Computed values

* OH-terminated α-cristobalite SiO$_2$(101) with 4.9 OH nm⁻² as single silanols, reaction O-AlMeCl* + H → O-AlCl(CH2)* + H2 (hydrogen abstraction by a radical; following O-H* + AlMe2Cl → O-AlMeCl* + CH4; the grafted Al is bonded to one O and one OH of the surface), in-plane supercell area of 1.63 nm²: r²SCAN+rVV10 highest occupied level of the slab (before the step, relative to vacuum) -7.32 eV, lowest unoccupied level of the slab (before the step, relative to vacuum) -1.82 eV, change in the cell's outward dipole (at the transition state, from the surface before the step) 0.12 e Å
* amorphous In-Ga-Zn oxide (In:Ga:Zn = 1:1:2), Ga atom (bonded to 5 O at 1.83 to 2.29 Å), defect-free, quenched sample 8: HSE06 on r²SCAN geometries (remark: such values missed their lab check; a learned potential made the glass) quadrupole coupling C_Q of ⁷¹Ga 17.6 MHz
* aqueous SiF$_3$-NHCH$_3$ + HF$_2$⁻ reaction (Si–N cleavage, SiCN cluster model), associative attack at 1 molar etchant, with 3 more water molecules included explicitly: ωB97M-V/SMD//B3LYP-D4 (remark: this method missed its lab check; ωB97M-V's Si-N barriers are far below those from measured etch rates) gas-phase electronic part of the Gibbs energy barrier at 25 °C 2.5 kJ/mol, continuum solvation part of the Gibbs energy barrier at 25 °C 71.6 kJ/mol, zero-point part of the Gibbs energy barrier at 25 °C -9.4 kJ/mol, thermal enthalpy part of the Gibbs energy barrier at 25 °C 2.0 kJ/mol, entropic (-TΔS) part of the Gibbs energy barrier at 25 °C -7.0 kJ/mol
* amorphous-phase Ga$_2$O$_3$, O atom (bonded to 3 Ga; 2.61 Å from the defect) at an O vacancy (charge 0; the missing O was bonded to 3 Ga; nearest metals Ga at 1.4 Å, Ga at 1.5 Å, Ga at 2.8 Å, Ga at 3.2 Å and Ga at 3.3 Å): r²SCAN (remark: such values missed their lab check; a learned potential made the glass) quadrupole coupling C_Q of ¹⁷O 6.04 MHz, field-gradient asymmetry η 0.49